DFT results

| Crystal | Symmetry | Case | Theory | Remark | Result |
|---|---|---|---|---|---|
| cubic NiSi2 | Fm-3m, no. 225 | freestanding [110]-oriented nanowire, 0.81 nm in diameter,, longitudinal transport at 300 K, one 15-atom Ni5Si10 unit per period | RPBE on rescaled r2SCAN geometries | not checked against measurements; run without spin, though it may be magnetic | Sharvin conductance 4.09 G₀; Sharvin conductance per unit cross section G_Sh/A 0.598 ×10¹⁵ S/m²; bulk-normalized ballistic conductance per area 1.00; ratio of electrical conductivity to that of the bulk for a common constant relaxation time 0.728 |
| Si0.5Ge0.5(100)-(2×1):H (one H bonded to each dimer atom) | - | band of the symmetric C-H stretch of CH3 bonded to N (6 modes per cell) at the reacting site after the step Si-H* + Hf(NMe2)4 → Si-Hf(NMe2)3* + HNMe2, cell covering 1.2 square nanometres | r2SCAN+rVV10 | one random arrangement of the alloy; the product may have lower forms | average length of the stretching bonds 1.101 angstrom; bond-parallel Cartesian force constant k_∥ between the two bonded atoms 27.5 eV/Å² |
| hydroxylated MgO(111), with 13.1 bridging OH per nm² | - | band of the antisymmetric Si-C stretch of CH3 bonded to Si (mixed with the rock of CH3 bonded to Si; one mode per cell) at the reacting site after the step O-H* + SiMe3(NMe2) → O-SiMe3* + HNMe2, cell covering 0.9 square nanometres | r2SCAN+rVV10 | not checked against measurements; the product may have lower forms | I_IR per cell (E ⊥ surface) 0.0 km/mol |
| reaction Sc(CH3CH(CH2)CH3)Cp2* → Sc(CH3C(CH2)CH3)Cp2* + H* on Al/Sc-terminated Al3Sc(111) | - | - | harmonic transition-state theory on r2SCAN+rVV10//rev-vdW-DF2 | the same calculation in rev-vdW-DF2 missed its lab check on barriers; a pose with a barely broken bond is lower | log10 of the forward rate coefficient in s⁻¹ at 200 °C 9.0; log10 of the forward rate coefficient in s⁻¹ at 300 °C 9.9; log10 of the forward rate coefficient in s⁻¹ at 400 °C 10.5 |
| Cl/Si(100) at a coverage of 13.5 nm⁻² (substrate initially bare with p(2×2) buckled dimers) | - | recoil ejection of Cl from the surface, outermost Cl atom with 1 Cl-Si bond to the surface, 5.748 eV recoil along the outward surface normal, 1.18 nm² cell, 0 K, single trajectory | r2SCAN molecular dynamics | - | Cl kinetic energy perpendicular to the surface at 9.63 fs 4.70 eV; Cl kinetic energy perpendicular to the surface at 21.14 fs 3.20 eV; Cl kinetic energy perpendicular to the surface at 35.3 fs 1.98 eV; Cl kinetic energy perpendicular to the surface at 50.11 fs 1.19 eV; Cl kinetic energy perpendicular to the surface at 72.48 fs 0.70 eV; Cl kinetic energy perpendicular to the surface at 104.28 fs 0.43 eV |
| bare NiAl(110) | - | surface Al atom (bonded to 6 Ni and 4 Al, and to C of the adsorbate; level with the adsorbate-free surface's top heavy atom; one of 2 alike) beside reacted CF2 (split into CF (on Al and Ni) and F (on Al)), coverage 1.08 per nm² | RPBE ΔSCF on r2SCAN+rVV10 geometries | its lab check passed, but had no case like this; other products may be lower | Al 2p3/2 binding energy shift relative to the substrate peak 0.05 eV |
| hydroxylated β-Ga2O3(010), with 5.8 terminal OH and 5.8 bridging OH per nm² | - | C atom (in C3H9Si; bonded to 3 H and Si; one of 3 alike) of the adsorbed product of the step O-H* + SiMe3(NMe2) → O-SiMe3* + HNMe2, coverage 0.73 per nm² | PBEsol ΔSCF on r2SCAN+rVV10 geometries | its lab check passed, but had no case like this; the product may have lower forms | binding energy E_b of the carbon 1s level with respect to the vacuum level of the surface without adsorbates (calibrated to one measured line) 288.86 eV |
| cyclo[C(CHCH2)CHCHCHCHCH]_ad + O_ad → cyclo[C(CHCH)CHCHCHCHCH]_ad + OH_ad on the (10-15) surface of Ru | - | - | rev-vdW-DF2 | - | stretched C-H bond length in the TS geometry (bond breaking) 1.42 angstrom; H-O bond length in the transition state (forming bond) 1.27 angstrom; modulus of the imaginary harmonic frequency of the transition structure on a rigid slab 1622 cm⁻¹; transition-state net Bader charge of the adsorbate -1.31 e; ZPE(TS) − ZPE(reactant state) -0.17 eV |
| wurtzite GaN, 180° domain wall, (11-20) wall plane | - | {11-20} inversion domain boundary, biaxially strained by +5% in the plane normal to [0001] | r²SCAN | not checked against measurements | domain wall energy density 273 mJ/m²; energy barrier for domain-wall motion by one step, per unit area 229.1 mJ/m²; polarization change across the domain wall 234.5 μC/cm2 |
| dissociation of gaseous Mo(CO)2(NO) into Mo(CO)(NO) and CO | - | - | ωB97M-V//ωB97X-D3(BJ) | not checked against measurements; a ground state's spin is unsure | BDE(0 K) 1.49 eV |
| reaction Ta((CH3)3CNH)(NH3)* → Ta((CH3)3CN)(NH3)* + H* on N-terminated ε-TaN(10-11) | - | - | optB88-vdW//rev-vdW-DF2 | the same calculation in rev-vdW-DF2 missed its lab check; the barrier may be too low, as DFT didn't follow the whole path | activation energy from the adsorbed reactant 0.74 eV |
| Cu(110) surface carrying 11.2 adsorbed nitrogen atoms per nm², with no termination before adsorption | - | removal of one surface atom as Cu(g), simulation cell with a 0.72 nm² cross-section parallel to the surface | RPBE//r2SCAN+rVV10 | not checked against measurements; a rebuilt layer, which a real surface needn't reach; an upper bound | removal energy at the easiest site found, with any ligands taken from the surface 3.00 eV |